{"compound": "rhombohedral barium gold nitride Ba2AuN", "space_group": "#166", "method": "DFT (r2SCAN)", "remark": "doubtful", "directional harmonic mean hole mass ⟨1/m_h*⟩⁻¹ [m_e]": 0.545}
{"compound": "orthorhombic sodium calcium chloride Na2CaCl4", "space_group": "#65", "method": "WC", "directional harmonic mean hole mass ⟨1/m_h*⟩⁻¹ [m_e]": 2.464}
{"compound": "monoclinic strontium calcium zirconium nitride SrCa2Zr3N6", "space_group": "#12", "method": "DFT-PBEsol", "directional harmonic mean hole mass ⟨1/m_h*⟩⁻¹ [m_e]": 0.401, "Voigt–Reuss–Hill shear modulus [GPa]": 124.8, "Hill-averaged Young's modulus [GPa]": 301.0, "highest Gamma-point phonon wavenumber of the calculated cell [cm-1]": 600.8, "ΔE_mix vs. R-3m CaZrN2 and R-3m SrZrN2 [meV per atom]": 14.15, "Poisson's ratio ν_H in the Hill approximation": 0.206}
{"compound": "CdHgZn2Te4", "space_group": "I-4", "method": "DFT (r2SCAN)", "directional harmonic mean hole mass ⟨1/m_h*⟩⁻¹ [m_e]": 0.168}